{"compound": "Zn4MgY3", "space_group": "R-3m", "method": "DFT (r2SCAN)", "volume [Å³/atom]": 21.4}
{"compound": "TlTeS", "space_group": "P1", "method": "derived from a search for surface states (r2SCAN+rVV10)", "share of the crystal's semilocal gap that the face keeps [%]": 100}
{"compound": "NiPt3Si4", "space_group": "P21/m", "method": "DFT (LDA)", "formation energy [eV/atom]": -0.70}
{"compound": "AlSiCN", "space_group": "P3m1", "method": "hybrid DFT (HSE06)", "calculated band gap [eV]": 4.41}
{"compound": "W2N3", "space_group": "Cm", "system": "S interstitial", "method": "DFT (r2SCAN)", "binding energy of one added S atom [eV]": -4.48, "volume that one added S atom takes up [Å³]": 15.9, "change of the cell's net moment with one S atom added [μB]": 0.00}
{"compound": "V16BiLu15O64", "space_group": "I-4m2", "method": "hybrid DFT (HSE06)", "calculated band gap with spin-orbit coupling [eV]": 4.05}
{"compound": "CuY2Sb4", "space_group": "P-4m2", "system": "(110) surface plane", "method": "r2SCAN+rVV10", "surface energy [J/m2]": 1.01}
{"compound": "BiYTe3", "space_group": "R3m", "method": "vdW-DF-cx", "volume [Å³/atom]": 33.4}
{"compound": "Ga5Ni", "space_group": "I4/mcm", "method": "DFT (PBEsol)", "formation energy [eV/atom]": -0.21}
{"compound": "Ti16Zn16O47Te", "space_group": "P1", "system": "ISPIN = 1", "method": "r2SCANh", "density [g/cm³]": 5.30}
{"compound": "AlReSc", "space_group": "Imma", "system": "(001) surface plane", "method": "DFT (r2SCAN)", "surface energy [J/m2]": 2.03}
{"compound": "Hf2Rh3Cd", "space_group": "P-3m1", "method": "DFT (r2SCAN)", "density [g/cm³]": 12.92, "energy above competing phases [meV/atom]": -2, "cohesive energy [eV/atom]": 5.86, "states at Fermi level [per eV per atom]": 0.70}